In3Ga2AlAs6 [P3m1]; r2SCAN meta-GGA (remark: doubtful: it includes the strain energy of another functional's geometry); enthalpy of formation -0.42 eV per atom